Simulation summary

bare (111)-oriented palladium surface, surface Pd atom (bonded to H and 9 Pd, and to Ge of the adsorbate; 0.1 Å above the adsorbate-free surface's top heavy atom; one of 3 alike) beside reacted GeH4 (split into GeH (on Pd) and 3 × H (on Pd)), at a coverage of 0.95/nm²
functional: r2SCAN on r2SCAN+rVV10 geometries
remark: other products may be lower
ground-state Bader charge of Pd: -0.11 e
final-state Bader charge of Pd, including the core-hole charge: 0.10 e

orthorhombic molybdenum mononitride (MoN) (space group Pnma), palladium diffusion by exchange with a vacancy, replacing molybdenum, paired with a molybdenum vacancy, with b < c < a
functional: r2SCAN
remark: a structure wasn't relaxed in its final electronic state
net Bader charge of the Pd atom in the transition state: 0.41 e
magnetic moment of Pd at the transition state: 0.02 μ_B
saddle-point relaxation volume: 1.7 Å³
d_min(Pd-N) at the TS: 2.14 Å
d_min(Pd-Mo) at the TS: 2.59 Å